First-principles data

Compound & System & Method & Remark & Result \\
\hline
cyclo[C(CH₂CH₃)CH₂CH₂CH₂CHCH]* → cyclo[C(CH₂CH₃)CH₂CH₂CHCHCH]* + H* on Ru(0001) & - & RPBE//rev-vdW-DF2 & not checked against measurements & reaction energy at infinite separation of the adsorbed species -0.22 eV \\
decomposition of adsorbed CCHCHCCO to adsorbed CCHCHC and adsorbed CO on the Rh(211) surface & - & r2SCAN+rVV10//rev-vdW-DF2 & not checked against measurements; the slab's lower magnetic state isn't used & reaction energy at infinite separation of the adsorbed species -1.13 eV \\
OH-terminated amorphous SiO₂ (4.1 OH/nm²) & reaction O-H* + O-ZnMe* → (O)2Zn* + CH4 (later ligand exchange; following O-H* + ZnMe2 → O-ZnMe* + CH4; the grafted Zn is bonded to one O of the surface), cell cross-section 1.45 nm² parallel to the surface & rev-vdW-DF2//r2SCAN+rVV10 & not checked against measurements; one patch of a glass that a learned potential made & reaction energy to the separated products at the best site found 0.17 eV \\
Si(100)-(2×1) with two H per dimer, one on each dimer atom & reaction Si-H* + Hacac → Si-acac* + H2 (Hacac = acetylacetone (enol)), cell footprint 1.18 nm² & r2SCAN+rVV10 & not checked against measurements & E(adsorbed products) − E(separated reactants) -0.45 eV; reaction energy from the separated reactants to the separated products -0.38 eV; gaseous product desorption energy 0.07 eV \\
a-Al₂O₃ with a surface OH coverage of 7.2 per nm² & reaction aniline → NHPh* + H* (by N-H scission), cell footprint 1.11 nm² & ωB97M-V//r2SCAN+rVV10 & not checked against measurements; one patch of a glass that a learned potential made; other bonds change too; the slab has a lower form & E(adsorbed products) − E(separated reactants) -0.78 eV \\
dissociation of adsorbed CH₃CCHC(CH₂)O into adsorbed CH₃CCHC(CH)O and H on Mo(321) & - & RPBE//rev-vdW-DF2 & not checked against measurements & reaction energy at infinite separation of the adsorbed species -0.09 eV \\
TiI3* → TiI2* + I* on N/Ti-terminated TiN(100) & - & optB88-vdW//rev-vdW-DF2 & this method puts whole depositions too far uphill & reaction energy at infinite separation of the adsorbed species 0.39 eV \\
decomposition of adsorbed Ta(NH)I₂ to adsorbed TaNI₂ and adsorbed H on the nitrogen-terminated (101̄1) face of ε-TaN & - & rev-vdW-DF2 & this method puts whole depositions too far uphill & reaction energy at infinite separation of the adsorbed species -0.64 eV \\
clean (111) facet of Cu & reaction [C2H5O]* + Hf(NEtMe)4 → NEtMe* + [C2H5O]Hf(NEtMe)3 (Hf(NEtMe)4 = tetrakis(ethylmethylamido)hafnium) at a full inhibitor layer of ethanol (bound by EtOH → C2H5O* + ½ H2; 4.7 per nm²), cell footprint 1.48 nm² & rev-vdW-DF2//r2SCAN+rVV10 & not checked against measurements; a surface atom is drawn up, over an unknown barrier & E(adsorbed products) − E(separated reactants) 0.29 eV; reaction energy from the separated reactants to the separated products 0.77 eV \\
elementary step *RhCl(CO)₂ + *Al → *Rh(CO)₂ + *AlCl on the Al–Rh-terminated (110) surface of RhAl & - & optB88-vdW//rev-vdW-DF2 & this method puts whole depositions too far uphill & reaction energy at infinite separation of the adsorbed species -1.55 eV \\
elementary step TiCl* → Ti* + Cl* on the Si-terminated (111) surface of C54-TiSi₂ & - & rev-vdW-DF2 & this method puts whole depositions too far uphill & reaction energy at infinite separation of the adsorbed species 1.13 eV \\
the reaction MoO2Cl2* → MoOCl2* + O* on Mo/Si-terminated tetragonal MoSi2(110) & - & rev-vdW-DF2 & this method puts whole depositions too far uphill & reaction energy at infinite separation of the adsorbed species -0.30 eV \\